* (305) orthorhombic GdAl4 surface (Imma): r2SCAN meta-GGA surface energy 1.30 J/m²
* (211) cubic CsCdBr3 surface: r2SCAN+rVV10 surface energy 0.28 J/m²
* (111) cubic CuAuSn surface (F-43m): r2SCAN meta-GGA surface energy 0.81 J/m²
* (111) pyrochlore Y2Ti2O7 surface: r2SCAN+rVV10 surface energy 1.45 J/m²